First-principles data

At the PBEsol+U+V (U and V by linear response) level, Sc₆WO₁₂ [#148] (element: W) shows a largest atomic magnetic moment from PBEsol+U+V of 0.00 Bohr magnetons.